Calculated properties

* PdHfSi(001) surface (#62), 11.3 Å thick film: PBEsol surface energy 2.64 J/m2
* NbTiSi4(010) surface (#38), 7.0 Å thick film: PBEsol work function 4.60 eV
* BiSbAsPO8 (#6): r2SCAN+D4 volume 14.0 Å³/atom
* MnHf2 (#227), neutral Hf vacancy (6-fold site), 24-atom simulation cell: PBE density of states within about 0.4 eV of the Fermi level 0.974 states/eV per atom
* HgCaGeSb2 (#187), Na incorporated on the Ca sublattice, 1 of 6 replaced: PBEsol density of states within about 0.4 eV of the Fermi level 0.493 states/eV per atom
* Ga2PAs (P3m1), (11-20) surface, 5.9 Å film: PET-OMAD-S (machine-learned potential) surface energy 0.70 J/m2
* ordered Na1.5Li1.5Sb(11-20) surface (#156), 7.6 Å thick film: PBE+D3 (remark: doubtful: it includes the strain energy of another functional's geometry) surface energy 0.50 J/m2
* Al5GaAs6 (#12): r²SCAN density of states within about 0.4 eV of the Fermi level 0.220 states/eV per atom
* ordered Al1.5Ga0.5NAs (#35): PBE density 4.179 g/cm³, mean distance to the nearest neighbour 2.108 Å, lattice constant a 7.024 Å, lattice constant b 7.270 Å, lattice constant c 5.112 Å, mean distance from Al to its 2 nearest neighbours 1.984 Å
* SnCdNa2Te4 (#121): PET-OMAD-S (machine-learned potential) volume 29.7 Å³/atom
* ordered GaTe0.25Se0.5S0.25 (#10): HSE06@PBE theoretical smallest direct gap 1.455 eV
* ordered In0.5Ga0.5Se (#164): LDA (remark: without LO-TO splitting) top optical phonon 272 cm-1
* ZrMgLi2O4(100) surface (#119), 8.4 Å thick film: rigid-ion Morse (force field) surface energy 1.35 J/m2
* ordered Ge0.5Si0.5CrTe3 (#146), neutral interstitial Te, 30-atom simulation cell: rVV10 net spin moment of the cell 18 μB, largest spin moment on one atom 2.959 μB
* NiCoRu(11-20) surface (#156), 6.5 Å thick film: PBE net moment 0.85 μB/atom
* Y3C2I (#164), neutral I vacancy, relative to the pure elements, supercell of 24 atoms: r²SCAN defect formation energy 3.24 eV